First-principles data

- Cu1 S4 Sn2 in I4_1/amd, #141, substitutional Cd on the Cu site (Cd_Cu), site fraction 1/4: OFR2 (remark: doubtful: it includes the strain energy of another functional's geometry) energy of substitution 0.10 eV